Within GGA-PBEsol, a (100)-oriented surface of Pt₅Au₄ (I4/mmm, no. 139) (film thickness 8.5 Å) is found to have a surface formation energy of 1.93 J/m².
A (100)-oriented surface of Nb₅Pd₂ (I4/mmm, no. 139) (film thickness 6.6 Å) was studied in r²SCAN, where its surface formation energy equals 2.57 J/m².
Within mBEEF, a (010)-oriented surface of CrPdAs (Pnma, no. 62) (film thickness 3.8 Å) (remark: doubtful: it includes the strain energy of another functional's geometry) is found to have a surface formation energy of 1.02 J/m².
Within HSE, a (110)-oriented surface of platinum digermanide (PtGe₂) (Pnnm, no. 58) (film thickness 16.9 Å) (remark: doubtful: it includes the strain energy of another functional's geometry) is found to have a surface formation energy of 0.94 J/m².
Within HSE, a (100)-oriented surface of cobalt monosilicide (CoSi) (P2₁/c, no. 14) (film thickness 7.6 Å) (remark: doubtful: it includes the strain energy of another functional's geometry) is found to have a surface formation energy of 2.48 J/m².
A (110)-oriented surface of ordered Ag₂Te₀.₅Se₂.₅ (I4/m, no. 87) (film thickness 12.3 Å) was studied in r2SCAN+SOC (remark: doubtful: it includes the strain energy of another functional's geometry), where its surface formation energy equals 0.41 J/m².
Within HISS, a (010)-oriented surface of HgSn₃SbAs (P2₁/m, no. 11) (film thickness 8.2 Å) (remark: doubtful: it includes the strain energy of another functional's geometry) is found to have a surface formation energy of 0.32 J/m².
A (100)-oriented surface of NbMo₄ (I4/m, no. 87) (film thickness 3.5 Å) was studied in HISS (remark: doubtful: it includes the strain energy of another functional's geometry), where its surface formation energy equals 3.32 J/m².
Within GGA-PBEsol, a (010)-oriented surface of Ir₇Rh₃ (C2/m, no. 12) (film thickness 7.6 Å) is found to have a surface formation energy of 3.26 J/m².
Within r2SCAN+rVV10, the (001) surface of NiSb2 (Pa-3) (6.2 Å film) is found to have a surface formation energy of 0.82 J/m².
Within N12, a (110)-oriented surface of TaRuAu (I4mm, no. 107) (film thickness 11.7 Å) is found to have a surface formation energy of 2.08 J/m².
The (101) surface of Pd5AgZn4 (P4/mmm) (11.4 Å film) was studied in AM05 (remark: doubtful: it includes the strain energy of another functional's geometry), where its surface formation energy equals 1.94 J/m².
Within r2SCAN+rVV10, a (112̄0)-oriented surface of VFeSb (P6₃/mmc, no. 194) (film thickness 8.7 Å) (remark: doubtful: it includes the strain energy of another functional's geometry) is found to have a surface formation energy of 1.05 J/m².
A (100)-oriented surface of Hf₂Ti₂BiSb (I4mm, no. 107) (film thickness 4.0 Å) was studied in r2SCAN+SOC (remark: doubtful: it includes the strain energy of another functional's geometry), where its surface formation energy equals 1.54 J/m².
Within r²SCAN, a (100)-oriented surface of Pu₂Pd₂In (P4/mbm, no. 127) (film thickness 11.1 Å) (remark: not the ground state; doubtful: it includes the strain energy of another functional's geometry) is found to have a surface formation energy of 1.23 J/m².
A (100)-oriented surface of ordered In₀.₆Al₀.₄P₀.₂As₀.₈ (Imm2, no. 44) (film thickness 6.2 Å) was studied in GGA-PBEsol, where its surface formation energy equals 0.71 J/m².
A (112̄0)-oriented surface of ScRu₂CoGa₄ (R3̄m, no. 166) (film thickness 10.6 Å) was studied in r2SCAN+rVV10 (remark: doubtful: it includes the strain energy of another functional's geometry), where its surface formation energy equals 1.81 J/m².
Within HSEsol, a (110)-oriented surface of ordered MgSe₀.₅Te₀.₅ (P4/mmm, no. 123) (film thickness 17.1 Å) (remark: doubtful: it includes the strain energy of another functional's geometry) is found to have a surface formation energy of 0.25 J/m².
Within r²SCAN, the (11-20) surface of Hf2NiCu3Al2 (P3m1) (8.3 Å film) is found to have a surface formation energy of 2.13 J/m².
Within MS-PBEl, a (110)-oriented surface of YbGa (Pm3̄m, no. 221) (film thickness 7.5 Å) (remark: doubtful: it includes the strain energy of another functional's geometry) is found to have a surface formation energy of 0.84 J/m².
Within GGA-PBEsol, a (010)-oriented surface of KCl₂ (C2/m, no. 12) (film thickness 8.6 Å) is found to have a surface formation energy of 0.29 J/m².
Within AM05, a (112̄0)-oriented surface of Nb₄AlC₂As (P6̄m2, no. 187) (film thickness 8.0 Å) (remark: doubtful: it includes the strain energy of another functional's geometry) is found to have a surface formation energy of 2.69 J/m².
Within GGA-PBEsol, a (100)-oriented surface of LaZrSi (P4/nmm, no. 129) (film thickness 4.3 Å) is found to have a surface formation energy of 1.29 J/m².
The (010) surface of MgCdO2 (Pmmn) (4.5 Å film) was studied in MACE-MPA-0 (machine-learned potential), where its surface formation energy equals 0.59 J/m².
Within vdW-DF-C09, a (101̄0)-oriented surface of YScIr (P6̄2m, no. 189) (film thickness 12.2 Å) (remark: doubtful: it includes the strain energy of another functional's geometry) is found to have a surface formation energy of 1.60 J/m².
The (010) surface of Hf2NbAl (Cmcm) (14.8 Å film) was studied in HSE (remark: doubtful: it includes the strain energy of another functional's geometry), where its surface formation energy equals 2.25 J/m².
Within GGA-PBEsol, the (100) surface of V2O3 (C2/m) (19.9 Å film) is found to have a surface formation energy of 1.08 J/m².
A (100)-oriented surface of Hf₂PtSi₂ (P4/mbm, no. 127) (film thickness 12.6 Å) was studied in LDA (remark: doubtful: it includes the strain energy of another functional's geometry), where its surface formation energy equals 2.44 J/m².
Within HSE, a (112̄0)-oriented surface of Sr₂AgO₂Br (R3̄m, no. 166) (film thickness 8.0 Å) is found to have a surface formation energy of 0.59 J/m².
Within PET-MAD-S 1.6 (machine-learned potential), a (101)-oriented surface of V₃Rh₂ (I4/mmm, no. 139) (film thickness 8.6 Å) is found to have a surface formation energy of 3.13 J/m².
Within r²SCAN, a (100)-oriented surface of Cs₂SrPb₂Se₄ (C2/m, no. 12) (film thickness 8.3 Å) is found to have a surface formation energy of 0.14 J/m².
A (010)-oriented surface of AuSn₄Sb (C2/c, no. 15) (film thickness 8.7 Å) was studied in GGA-PBEsol (remark: doubtful), where its surface formation energy equals 0.56 J/m².